Computed values

- HfZrTiWSi8 in No. 3: LDA average DOS within approximately ±0.4 eV of the Fermi level 0.309 states/eV per atom
- ZnSnN2 in No. 187, neutral missing nitrogen atom (next to 3 Sn and 2 Zn), periodic cell with 32 atoms: PBE average DOS within approximately ±0.4 eV of the Fermi level 0.162 states/eV per atom
- TaPbSe2 in No. 187: PBE (remark: doubtful) average DOS within approximately ±0.4 eV of the Fermi level 0.393 states/eV per atom
- Pt3In5Al in P3m1: PBEsol average DOS within approximately ±0.4 eV of the Fermi level 0.393 states/eV per atom
- TaNb5C6 in No. 174, neutral missing niobium atom (site 4 of 4), periodic cell with 36 atoms: r2SCAN+rVV10 average DOS within approximately ±0.4 eV of the Fermi level 0.300 states/eV per atom
- HfZrCN in No. 160, oxygen-for-carbon substitution, 1-in-7 replacement: PBE average DOS within approximately ±0.4 eV of the Fermi level 0.246 states/eV per atom
- TiReSi in P-62m, neutral Re-on-Si antisite (6-fold site), 27-atom cell: r2SCAN average DOS within approximately ±0.4 eV of the Fermi level 0.341 states/eV per atom
- antiperovskite Ca3GeN: LDA average DOS within approximately ±0.4 eV of the Fermi level 0.684 states/eV per atom, Hill shear modulus 44.14 GPa, modulus of elasticity (Hill average) 108.4 GPa, C11 122.7 GPa, C12 38.40 GPa, C44 45.51 GPa
- TaRuCoAl in No. 99: PBEsol average DOS within approximately ±0.4 eV of the Fermi level 0.603 states/eV per atom
- ScVAl2Sb2 in No. 22: PBEsol average DOS within approximately ±0.4 eV of the Fermi level 0.604 states/eV per atom
- NbMoSe4 in No. 187, bismuth-for-selenium substitution (next to 3 Mo), 6.25% Bi substitution: PBE+D3(BJ) (remark: doubtful) average DOS within approximately ±0.4 eV of the Fermi level 0.525 states/eV per atom
- CaPd3O4 in No. 223, fluorine-for-oxygen substitution, 1-in-16 replacement: PBE average DOS within approximately ±0.4 eV of the Fermi level 0.216 states/eV per atom